Computed values

When Pb$_3$Mn$_5$V$_2$O$_{16}$ in No. 164 is calculated with r2SCAN+U, the hole mass (in the ab plane) is 6.2 m_e.

We ran DFT (r2SCAN) on Ge3Si13 in P1 and found that its hole mass (at 22° from the normal to the bc plane) is 0.30 m_e, its hole mass (at 8° from [111]) is 0.32 m_e and its hole mass (at 13° from [1−11]) is 0.34 m_e.

When Li$_3$Sc$_2$NpS$_6$ in No. 12 is calculated with DFT (r2SCAN), the hole mass (along b) is 3.2 m_e, the hole mass (at 5° from the normal to the bc plane) is 5.0 m_e and the hole mass (at 5° from c) is 17 m_e.

When Li$_3$Ba$_2$TaN$_4$ in No. 15 is calculated with DFT (r2SCAN), the hole mass (at 3° from [101]) is 1.3 m_e, the hole mass (at 2° from [10−1]) is 5.0 m_e and the hole mass (along b) is 5.8 m_e.

We ran DFT (r2SCAN) on Gd$_2$UO$_6$ in No. 71 and found that its hole mass (along a) is 1.3 m_e, its hole mass (along b) is 2.1 m_e and its hole mass (along c) is 2.9 m_e.

When CsDyMo2O8 in P2/c is calculated with DFT (r2SCAN), the hole mass (along c) is 2.3 m_e, the hole mass (along b) is 3.2 m_e and the hole mass (normal to the bc plane) is 47 m_e.

We ran DFT (r2SCAN) on AuF$_2$ in No. 140 and found that its hole mass (in the ab plane) is 3.2 m_e and its hole mass (along c) is 5.6 m_e.

We ran r2SCAN+U on Sr3MnSi2O8 in P-3m1 and found that its hole mass (in the ab plane) is 3.5 m_e.

We ran r2SCAN+rVV10 on CsThS$_3$ in No. 12 and found that its hole mass (along b) is 1.8 m_e and its hole mass (at 26° from the normal to the ab plane) is 9.7 m_e.

When Cu$_2$Sc$_2$O$_5$ in No. 33 is calculated with DFT (r2SCAN), the hole mass (along c) is 5.9 m_e, the hole mass (along a) is 6.6 m_e and the hole mass (along b) is 14 m_e.

When Pb$_2$HgO$_2$BrCl in No. 8 is calculated with DFT (r2SCAN), the hole mass (at 5° from the normal to the bc plane) is 1.0 m_e, the hole mass (at 5° from c) is 1.1 m_e and the hole mass (along b) is 1.3 m_e.

We ran DFT (r2SCAN) on Li$_3$Mg$_2$OsO$_6$ in No. 12 and found that its hole mass (at 9° from a) is 1.9 m_e, its hole mass (at 9° from the normal to the ab plane) is 5.2 m_e and its hole mass (along b) is 6.8 m_e.

When MnV(PO$_4$)$_2$F$_2$ in No. 2 is calculated with r2SCAN+U, the hole mass (along b) is 2.0 m_e, the hole mass (at 6° from the normal to the bc plane) is 15 m_e and the hole mass (at 12° from the normal to the ab plane) is 39 m_e.

We ran r2SCAN+rVV10 on HgScCl$_3$ in No. 148 and found that its hole mass (in the ab plane) is 0.47 m_e.

We ran DFT (r2SCAN) on K$_2$TeF$_6$ in No. 159 and found that its hole mass (in the ab plane) is 16 m_e and its hole mass (along c) is 12 m_e.

When Ni(SCN)$_2$ in No. 12 is calculated with r2SCAN+rVV10, the hole mass (along b) is 0.49 m_e and the hole mass (along a) is 1.7 m_e.